| crystal | space group | system | theory | remark | result |
|---|---|---|---|---|---|
| Sc5SiSe4 | I4/m | (100) slab, thickness t = 4.3 Å | r2SCAN meta-GGA | - | avg. NN distance rNN 2.596 Å; film thickness measured between the outermost atomic centers 3.924 Å; minimum nearest-neighbour distance 2.532 Å |
| ZnRuO4 | P2/c | (001) slab, thickness t = 7.5 Å | r2SCAN meta-GGA | - | avg. NN distance rNN 1.823 Å; film thickness measured between the outermost atomic centers 7.531 Å; minimum nearest-neighbour distance 1.693 Å |
| NiHfSi2 | P4/nmm | (100) slab, thickness t = 14.6 Å | r2SCAN meta-GGA | - | avg. NN distance rNN 2.436 Å; film thickness measured between the outermost atomic centers 13.19 Å; minimum nearest-neighbour distance 2.174 Å |
| CrTl2AgCl6 | C2/m | (010) slab, thickness t = 10.3 Å | DFT (PBEsol) | - | avg. NN distance rNN 2.480 Å; film thickness measured between the outermost atomic centers 10.19 Å; minimum nearest-neighbour distance 2.284 Å |
| ZnCd2Se3 | Imm2 | (010) slab, thickness t = 6.3 Å | HSE06 hybrid DFT | - | avg. NN distance rNN 2.520 Å; film thickness measured between the outermost atomic centers 4.345 Å; minimum nearest-neighbour distance 2.473 Å |
| NiCo2Ta | R-3m | (0001) slab, thickness t = 6.2 Å | DFT (PBEsol) | - | avg. NN distance rNN 2.516 Å; film thickness measured between the outermost atomic centers 4.147 Å; minimum nearest-neighbour distance 2.510 Å |
| SnS2 | R-3m | two-dimensional crystal, 2 layers thick | HSE06+D3 | - | avg. NN distance rNN 2.558 Å; thickness d from the bottommost to the topmost atom 9.062 Å; avg. interlayer spacing 6.157 Å |
| Ni3Co8Fe | P-31m | (10-10) slab, thickness t = 11.1 Å | r2SCAN meta-GGA | - | avg. NN distance rNN 2.401 Å; film thickness measured between the outermost atomic centers 9.757 Å; minimum nearest-neighbour distance 2.336 Å |
| SnNiPd | P21/m | (010) slab, thickness t = 9.4 Å | r2SCAN meta-GGA | - | avg. NN distance rNN 2.566 Å; film thickness measured between the outermost atomic centers 7.715 Å; minimum nearest-neighbour distance 2.493 Å |
| Pd4PtRh | - | (001)-oriented slab, about 13 Å thick, orientation given in the ordered crystal's axes, with copper in place of the outermost palladium | DFT (PBEsol) | - | avg. NN distance rNN 2.612 Å; thickness d from the bottommost to the topmost atom 11.77 Å; distance from a substituted site to the nearest host atom in the film 2.518 Å |
| InTlF3 | C2/m | (010) slab, thickness t = 6.5 Å | r2SCAN meta-GGA | - | avg. NN distance rNN 2.191 Å; film thickness measured between the outermost atomic centers 4.792 Å; minimum nearest-neighbour distance 2.078 Å |
| AlPt7Ge2 | I4/mmm | (100) slab, thickness t = 7.9 Å | r2SCAN meta-GGA | - | avg. NN distance rNN 2.506 Å; film thickness measured between the outermost atomic centers 6.672 Å; minimum nearest-neighbour distance 2.434 Å |
| ZnAg5Mg4 | - | (110)-oriented slab, ≈9 Å thick, Mg → In substitution at the outermost Mg sites | DFT (PBEsol) | - | avg. NN distance rNN 2.794 Å; thickness d from the bottommost to the topmost atom 7.392 Å; distance from a substituted site to the nearest host atom in the film 2.807 Å |
| CrP | I41md | (100) slab, thickness t = 10.5 Å | DFT (PBEsol) | doubtful | avg. NN distance rNN 2.288 Å; film thickness measured between the outermost atomic centers 9.297 Å; minimum nearest-neighbour distance 2.250 Å |
| CrMn2GeN | I4/mcm | (100) slab, thickness t = 7.8 Å | DFT (PBEsol) | doubtful | avg. NN distance rNN 1.978 Å; film thickness measured between the outermost atomic centers 6.857 Å; minimum nearest-neighbour distance 1.807 Å |
| Rh6Ti2B | Fm-3m | (111) slab, thickness t = 4.5 Å | r2SCAN meta-GGA | - | avg. NN distance rNN 2.141 Å; film thickness measured between the outermost atomic centers 2.265 Å; minimum nearest-neighbour distance 2.030 Å |
| NpO2 | Fm-3m | (111) slab, thickness t = 12.3 Å | DFT (PBEsol) | - | avg. NN distance rNN 2.288 Å; film thickness measured between the outermost atomic centers 10.70 Å; minimum nearest-neighbour distance 2.276 Å |
| Sn4Ir | Ccce | (010) slab, thickness t = 17.2 Å | r2SCAN meta-GGA | - | avg. NN distance rNN 2.743 Å; film thickness measured between the outermost atomic centers 14.62 Å; minimum nearest-neighbour distance 2.700 Å |
| Co2Fe6N | - | (101)-oriented slab, about 8 Å thick, orientation given in the ordered crystal's axes, with nickel in place of the outermost cobalt | DFT (PBEsol) | - | avg. NN distance rNN 1.994 Å; thickness d from the bottommost to the topmost atom 6.711 Å; distance from a substituted site to the nearest host atom in the film 2.436 Å |
| Ta3W2Mo | P4/mmm | (110) surface, 4.5 Å film | r2SCAN meta-GGA | - | avg. NN distance rNN 2.655 Å; film thickness measured between the outermost atomic centers 2.178 Å; minimum nearest-neighbour distance 2.651 Å |
| MoCuO4-III | P-1 | (100) slab, thickness t = 4.6 Å | r2SCAN meta-GGA | not the ground state | avg. NN distance rNN 1.747 Å; film thickness measured between the outermost atomic centers 4.840 Å; minimum nearest-neighbour distance 1.702 Å |
| NaRb2P | P63/mmc | (10-10) slab, thickness t = 13.7 Å | r2SCAN meta-GGA | - | avg. NN distance rNN 3.060 Å; film thickness measured between the outermost atomic centers 13.56 Å; minimum nearest-neighbour distance 2.652 Å |
| Fe2Mn5 | C2/c | (001) slab, thickness t = 9.4 Å | DFT (PBEsol) | doubtful | avg. NN distance rNN 2.356 Å; film thickness measured between the outermost atomic centers 8.807 Å; minimum nearest-neighbour distance 2.330 Å |
| GaMo4GeC2 | P-6m2 | (11-20) slab, thickness t = 6.2 Å | r2SCAN meta-GGA | - | avg. NN distance rNN 2.188 Å; film thickness measured between the outermost atomic centers 5.000 Å; minimum nearest-neighbour distance 1.996 Å |